First-principles data

Crystal & System & Theory & Remark & Lower bound on the imaginary frequency of the transition state [1/cm] \\
\hline
amorphous SiO$_{2}$ surface with 4.1 OH nm⁻² & etch step (*O)2SiF2 + HF(g) + HF(g) → (*O)SiF3 + *OH + HF(g) (HF breaking the Si-O back bond, with a second HF as the proton's relay; once the site has reacted with 1 HF), 1.45 nm² cell, Si site starting with 1.57 and 1.58 Å bonds to F and 1.59 and 1.61 Å bonds to O & r2SCAN+rVV10 & one patch of a glass that a learned potential made; one site of one small amorphous model; the surface is metastable, as it has a lower form & 672 \\